{"compound": "monoclinic ZrO2", "space_group": "P21/c", "system": "Ti on Zr's site next to interstitial O, charge +1, spin 1/2, about C1 symmetry, nucleus: Zr with 8 O at 2.05 to 2.78 Å, 2.78 Å from the atom with the most spin", "method": "r2SCAN on HSE06 geometries", "⁹¹Zr quadrupole coupling constant C_Q [MHz]": -38.6, "spin-up minus spin-down electron count in the atom's Voronoi cell [electrons]": -0.003}